{"compound": "o-phase HfO2(100) on an amorphous SiO2 layer", "system": "model's 3 Hf atoms bonded to six O in the orthorhombic HfO2 in a stack", "method": "PBEsol on HSE06 geometries", "remark": "atoms' shifts narrowly missed their lab check; one small model of the interface; the frozen core made Hf's shifts 21% too large in test molecules", "mean initial-state Hf 4f binding-energy shift (relative to the mean line inside the orthorhombic HfO2) [eV]": -0.03, "lowest initial-state Hf 4f binding-energy shift (relative to the mean line inside the orthorhombic HfO2) [eV]": -0.38, "highest initial-state Hf 4f binding-energy shift (relative to the mean line inside the orthorhombic HfO2) [eV]": 0.31}
{"compound": "TaN(001)/m-HfO2(001)/TaN(001) MIM structure", "system": "model's 2 Hf atoms bonded to four O and one N in the monoclinic HfO2(001) in a stack", "method": "PBEsol on r2SCAN geometries", "remark": "atoms' shifts narrowly missed their lab check; one small model of the interface; the stack has a lower, rebuilt form; the shift's zero is unsure by a few tenths of an eV; the frozen core made Hf's shifts 21% too large in test molecules", "site-averaged Hf 4f core-level binding-energy shift (initial-state approximation, referenced to the mean for monoclinic HfO2(001) sites 3 to 5.5 Å from the metal) [eV]": -0.05, "min ΔE_init(Hf 4f) relative to the mean binding energy 3–5.5 Å from the metal in monoclinic HfO2(001) [eV]": -0.22, "max ΔBE_initial(Hf 4f) vs. the m-HfO2(001) average at 3–5.5 Å from the metal [eV]": 0.12}